Computed values

compound & symmetry & functional & E_form [eV per atom] \\
\hline
KCdPaCl6 & P-31c & r²SCAN+rVV10 & -1.9 \\